First-principles data

Task: estimate the r²SCAN+rVV10 result for a gain peak (mostly the antisymmetric C-H stretch of CH3 bonded to Si) in the infrared difference spectrum (after less before, reacting groups only, field normal to the surface, 20 cm-1 line width) of the step Si-H* + SiMe3(NMe2) → Si-SiMe3* + HNMe2 on H/Si(100)-(2×1) at 1 ML coverage (one H on each dimerized Si) (1.2 nm² cell) (remark: not checked against measurements; the product may have lower forms).
Answer: IR intensity gain per cell, expressed as a single line of equal peak height 15 km/mol

Q: What does RPBE//rev-vdW-DF2 give for Si2H6 adsorbed at Co/Si-terminated CoSi(100) with 0.6 nm⁻² of pre-adsorbed iPr-dad (1.56 nm² cell, iPr-dad: 1,4-diisopropyl-1,4-diazabutadiene) (remark: the same calculation in rev-vdW-DF2 missed its lab check on clean surfaces; it may split as it lands)?
A: The E_ads (negative if bound) is -1.28 eV.

Q: What does HSE06 hybrid DFT give for a Ga atom (bonded to 3 N at 1.91 to 2.00 Å and 1 O at 1.94 Å; bonded to the added O; 1.2 Å into the Al0.25Ga0.75N from the interface at the N face (000-1) of Al0.25Ga0.75N) at an N dangling bond (backed by two Al and one Ga) with O in place of the N (charge 0; 1.0 Å into the Al0.25Ga0.75N from the interface at the N face (000-1) of Al0.25Ga0.75N) in a stack of SiO2/Al0.25Ga0.75N stack with interfaces on the polar Al0.25Ga0.75N faces (remark: one small model of the interface)?
A: The ground-state intrinsic atomic orbital (IAO) charge on the gallium atom is 0.95 e.

Task: estimate the r²SCAN+rVV10 with HSE06 band edges result for a Cr interstitial in cubic ordered Mg0.75Cd0.25Te (P-43m, no. 215) (an ordered alloy, in the growth that favours it most, with chemical potentials relative to the elements of 0 eV for Cr) (remark: a lower state may be missing; an unsure finite-size correction; not checked against measurements).
Answer: E_form at the VBM (q = +3) -0.26 eV

Q: What does DFT (PBEsol) give for Ni (Fm-3m) (in shear on (111) along [-1-12], other stresses relaxed)?
A: The strain energy at 1.4% shear strain is 0.6 meV/atom, the strain energy at 3.5% shear strain is 3.5 meV/atom, the strain energy at 7% shear strain is 14.7 meV/atom, the strain energy at 10.5% shear strain is 33.7 meV/atom and the strain energy at 14% shear strain is 60.1 meV/atom.

Q: What does r²SCAN+rVV10 on rev-vdW-DF2 geometries give for an ordered monolayer of the carboxylic acid C8H8O2 (R-COOH → RCOO* + ½ H2, R = benzyl) on clean Ta(110) single-crystal surface (3.72 molecules per nm², 2 per cell) (remark: this kind of calculation missed its lab check; such changes were mostly too negative; a carboxylate has bent over, and binds through its carbon too)?
A: The work function shift ΔΦ on coating is -1.27 eV.

Task: estimate the r²SCAN on r²SCAN+rVV10 geometries result for an In atom (bonded to 3 I, and to 3 O of the surface) of intact adsorbed InI3 on hydroxylated α-Al2O3(0001) surface with 15.3 bridging OH groups per nm² (coverage 0.73 per nm²).
Answer: ground-state q_Bader(In) 1.51 e, Q_Bader of In (final state, incl. core-hole charge) 1.74 e and increase in the adsorbate's Bader electron population with the core hole (an overestimate of the charge transfer) 0.21

Task: estimate the PW6B95-D3(BJ)//ωB97X-D3(BJ) result for the abstraction SiHCl3(g) + F(g) → SiCl3(g) + HF(g).
Answer: ΔH_rxn at 298 K -182.4 kJ mol⁻¹

Q: What does HSE06 ΔSCF on r²SCAN+rVV10 geometries give for a Hf atom (in C4H12HfN2; bonded to 2 N, and to 4 O of the surface) of the adsorbed product of the step Hf(NMe2)3* → Hf(NMe2)2* + NMe2* (earlier: Hf(NMe2)4 dissociates at its bond to NMe2) on clean anatase TiO2(101) (coverage 0.86 per nm²) (remark: its lab check passed, but had no case like this; its calibration, in a metal, may not carry over; the product may have lower forms; less sure for a transition metal in a compound)?
A: The Hf 4f7/2 BE (vs. E_vac of the adsorbate-free surface, one-point calibration to experiment) is 21.59 eV.

Q: What does HSE06 hybrid DFT give for a B atom occupying a C lattice site next to a Ge atom occupying a Si lattice site in 4H-carborundum (P6_3mc, no. 186) (4H polytype, charge +1, spin 1, on the hexagonal site of Si and the quasi-cubic site of C, about C1 symmetry, nucleus: Ge with 3 C at 1.94 to 1.96 Å and 1 B at 2.04 Å, part of the defect, 2.04 Å from the atom with the most spin) (remark: the ground state is unsure; the isotropic part lacks core polarization)?
A: The principal HFCC A(⁷³Ge), smallest in magnitude is -2.98 MHz, the intermediate-magnitude principal value of the ⁷³Ge hyperfine tensor is 10.9 MHz and the principal ⁷³Ge HFCC of greatest magnitude is 11.0 MHz.

Task: estimate the rev-vdW-DF2 result for the band of the O-H stretch of weakly hydrogen-bonded OH bonded to Si (one mode per cell) at the reacting site before the step O-HfCl3* + iPrOH → O-HfCl2(OiPr)* + HCl (earlier: HfCl4 binds at O-H and loses Cl as HCl) on (101) surface of α-cristobalite SiO2 with 4.9 Q³ silanols/nm² (1.6 nm² cell).
Answer: average length of the stretching bonds 0.974 Å

Q: What does DD-PBE0 on r²SCAN geometries give for Ir_i in amorphous Sc2O3 (charge +1, mean over cells) (remark: not checked against measurements; a learned potential made the glass; a saddle is unconfirmed; a lower path may be missing)?
A: The migration barrier over 10 Å from the lowest-energy site is 3.64 eV.

Q: What does LAK on r²SCAN geometries give for an In atom (bonded to 5 O; 3.53 Å from the defect) at interstitial H (charge -1; as H on metal; nearest metals Zn at 1.6 Å, Zn at 1.7 Å, Zn at 2.7 Å, In at 2.9 Å and Zn at 3.2 Å) in a-InZnO (In:Zn = 1:3) (remark: such values missed their lab check, which had only other elements; a learned potential made the glass; usually not the lowest form at this charge; includes a lasting rearrangement of the glass)?
A: The nuclear quadrupole interaction constant C_Q(¹¹⁵In) is -115 MHz.

Task: estimate the r²SCAN on HSE06 geometries result for S on O's site next to Y on Hf's site in monoclinic HfO2 (P21/c) (charge 0, spin 1/2, on the O site with 3 Hf at a mean 2.08 Å, about C1 symmetry, nucleus: O with 3 Hf at 2.08 to 2.15 Å, 2.56 Å from the atom with the most spin) (remark: this charge is never the stable one).
Answer: CQ(¹⁷O) -1.23 MHz and Voronoi spin population of the atom 0.037 electrons

Q: What does r²SCAN on HSE06 geometries give for Hf on Al's site next to interstitial N in wurtzite AlN (P63mc) (charge +1, spin 1/2, about C1 symmetry, nucleus: Al with 4 N at 1.85 to 1.87 Å, 2.75 Å from the atom with the most spin) (remark: the isotropic part lacks core polarization)?
A: The ²⁷Al isotropic hyperfine coupling constant is 58.7 MHz and the axial part b of the aluminum-27 hyperfine interaction (A∥ = A_iso + 2b) is 7.15 MHz.

Q: What does DFT (PBEsol) give for interstitial Pd (Pd_{i}) diffusion in hexagonal germanium(IV) oxide (path: the lowest for long-range travel along one line, charge 0) (remark: a rival form or path lies close; not checked against measurements)?
A: The lowest principal component of the activation elastic dipole tensor, transition state minus the orientation average of the ground state (positive if the crystal expands) is -4.0 eV, the intermediate principal value of the saddle-point elastic dipole tensor relative to the orientation-averaged ground state (positive = expansive) is 1.6 eV and the largest principal value of the saddle-point elastic dipole tensor relative to the orientationally averaged ground-state dipole tensor (positive for lattice expansion) is 2.7 eV.

Task: estimate the rev-vdW-DF2 result for the band of the Zr-O stretch of O bonded to Hf and Zr (mixed with the antisymmetric Zr-O stretch of O bonded to Hf and three Zr; the lower in wavenumber of 2 such; one mode per cell) at the reacting site after the step O-H* + O-HfCl3* → (O)2HfCl2* + HCl (earlier: HfCl4 binds at O-H and loses Cl as HCl) on hydroxylated monoclinic ZrO2(-111) slab carrying 4.5 bridging OH groups per square nanometer (1.3 nm² cell) (remark: the product may have lower forms).
Answer: average length of the stretching bonds 1.953 Å

Task: estimate the PBEsol (partly with r²SCAN force constants) + T-matrix and Boltzmann transport result for P on N's site in β-Si3N4 (P63/m) (6h N site, charge -2, P relaxed off the site, no free-carrier scattering, 1e20 defects/cm³, averaged over directions) (remark: the same calculation in r2SCAN missed its lab check on dopants that give free carriers; the defect's scattering is probably a little low; this method makes the pure crystal's conductivity far too high).
Answer: lattice thermal conductivity κL at 300 K for a boundary mean free path of 20 nm 14.5 W/mK, lattice thermal conductivity κL at 300 K for a boundary mean free path of 100 nm 25.5 W/mK and lattice thermal conductivity κL at 300 K for a boundary mean free path of 1000 nm 43.3 W/mK

Q: What does r²SCAN with HSE06 band edges give for a Ni atom occupying a Zn lattice site in cubic ordered ZnSe0.25S0.75 (P-43m, no. 215) (an ordered alloy, with the pure elements as reservoirs) (remark: not checked against measurements)?
A: The formation energy for EF in the middle of the band gap is 1.42 eV and the most stable charge state with the Fermi level at midgap is 0.00 e.

Q: What does RPBE//r²SCAN+rVV10 give for the reaction C3H7* → H* + C3H6(g) (β-hydride elimination; the group's β H atom goes to the Ge atom that bore the alkyl) at the two atoms of one dimer (Ge-C3H7 and Ge-H) on otherwise H-covered Ge(001)-2×1 (2.56 nm² cell) (remark: not checked against measurements)?
A: The E_act is 3.02 eV and the reverse reaction barrier relative to the adsorbed product state is 1.91 eV.

Q: What does r²SCAN-D4//ωB97X-D3(BJ) give for gaseous Co(CO)2(NO)(NMe3) (name: dicarbonyl(nitrosyl)(trimethylamine)cobalt) (remark: not checked against measurements)?
A: The vertical ionization energy is 7.43 eV, the AIE is 7.23 eV, the adiabatic electron affinity (anion is a weakly bound complex of fragments) is 0.83 eV and the VDE of the anion (dissociated into weakly bound fragments) is 1.90 eV.

Task: estimate the RPBE + transition-state theory with a kT/h prefactor result for Si dangling bond with two Si and one O back bonds near the Si(001)/Al2O3 interface (0.6 Å into the Si from interface 2, the lower (001) face of Si against Al2O3, total charge 0, reaction: Si-H + H2O → Si-OH + H2) (remark: one path at one site in one model; not checked against measurements).
Answer: log10 of the ZPE-corrected forward rate constant in s⁻¹ at 125 °C -0.1, log10 of the ZPE-corrected forward rate constant in s⁻¹ at 400 °C 5.5, log10 kr (s⁻¹, ZPE-corrected, T = 125 °C) -4.6 and log10 kr (s⁻¹, ZPE-corrected, T = 400 °C) 2.8

Task: estimate the DFT (PBEsol) result for the band of the antisymmetric Al-N stretch of N bonded to two Al and two C (mixed with the skeletal bend at N bonded to two Al and two C; one mode per cell) at the reacting site after the step SiMe3* → SiMe2* + Me* (earlier: SiMe3(NMe2) dissociates at its bond to NMe2) on uncovered (111) face of aluminum (1.1 nm² cell) (remark: the product may have lower forms).
Answer: average length of the stretching bonds 2.008 Å

Q: What does LAK on r²SCAN geometries give for AlSb (space group F-43m) doped with 5.4×10²⁰ cm⁻³ Ge occupying 3.12% of the Sb sublattice (periodic array of neutral dopants, at the undoped r2SCAN+rVV10 lattice, no spin-orbit coupling) (remark: not checked against measurements)?
A: The distance of EF below the VB edge (undoped host, equal number of holes, jellium countercharge) is 0.180 eV.